Simulation summary

Tm6Zn23 intermetallic in Fm-3m; r2SCAN meta-GGA; thulium 5d density of states at the Fermi energy per eV per thulium atom: 0.69; zinc 3d density of states at the Fermi energy per eV per zinc atom: 0.008
lanthanum magnesium zinc germanide (LaMgZn2Ge2) in P-3m1; r2SCAN meta-GGA; lanthanum 5d density of states at the Fermi energy per eV per lanthanum atom: 0.49; lanthanum 4f density of states at the Fermi energy per eV per lanthanum atom: 0.10; zinc 3d density of states at the Fermi energy per eV per zinc atom: 0.011; germanium 4s density of states at the Fermi energy per eV per germanium atom: 0.047; germanium 4p density of states at the Fermi energy per eV per germanium atom: 0.22
iron cobalt boride (FeCoB2) in Pmc2_1; r2SCAN meta-GGA; iron 3d density of states at the Fermi energy per eV per iron atom: 0.61; cobalt 3d density of states at the Fermi energy per eV per cobalt atom: 0.51; boron 2p density of states at the Fermi energy per eV per boron atom: 0.063
silver antimonide (AgSb4) in P2_1/c; r2SCAN+rVV10; silver 4d density of states at the Fermi energy per eV per silver atom: 0.11; antimony 5s density of states at the Fermi energy per eV per antimony atom: 0.041; antimony 5p density of states at the Fermi energy per eV per antimony atom: 0.32
Ca2Ag3Au2 intermetallic in C2/m; r2SCAN meta-GGA; calcium 3d density of states at the Fermi energy per eV per calcium atom: 0.32; silver 4d density of states at the Fermi energy per eV per silver atom: 0.029; gold 5d density of states at the Fermi energy per eV per gold atom: 0.047
YPd9Zn2 intermetallic in P4/mmm; r2SCAN meta-GGA; yttrium 4d density of states at the Fermi energy per eV per yttrium atom: 0.56; palladium 4d density of states at the Fermi energy per eV per palladium atom: 0.94; zinc 3d density of states at the Fermi energy per eV per zinc atom: 0.018
Hf2Ni4ZnIn intermetallic in P-3m1; r2SCAN meta-GGA; hafnium 5d density of states at the Fermi energy per eV per hafnium atom: 0.86; nickel 3d density of states at the Fermi energy per eV per nickel atom: 0.46; zinc 3d density of states at the Fermi energy per eV per zinc atom: 0.016; indium 5s density of states at the Fermi energy per eV per indium atom: 0.036; indium 5p density of states at the Fermi energy per eV per indium atom: 0.67
tantalum ruthenium rhodium germanide (TaRuRhGe) in I-4m2; r2SCAN meta-GGA; tantalum 5d density of states at the Fermi energy per eV per tantalum atom: 0.27; ruthenium 4d density of states at the Fermi energy per eV per ruthenium atom: 0.19; rhodium 4d density of states at the Fermi energy per eV per rhodium atom: 0.21; germanium 4s density of states at the Fermi energy per eV per germanium atom: 0.005; germanium 4p density of states at the Fermi energy per eV per germanium atom: 0.11